Q: What does MACE-MPA-0 (machine-learned potential) give for Cu3In2Sn3 (space group R-3m)?
A: The stiffness matrix element C44 is 22.69 GPa, the Poisson's ratio νH in the Hill approximation is 0.398, the longitudinal wave velocity of the polycrystalline aggregate is 3.122 km s⁻¹, the S-wave velocity of the polycrystalline material is 1.285 km s⁻¹ and the θD^el is 155.6 K.